First-principles data

- Cu2HfSe3 (C2/m, no. 12), temperature: 600, bands: hse06, carriers: holes, doping: 19: phonons at Γ and the response to a field (r2SCAN+rVV10) static dielectric constant used in AMSET 14.4, effective polar phonon frequency in energy units 23 meV
- W2IrN (P-6m2): r²SCAN compression modulus 380 GPa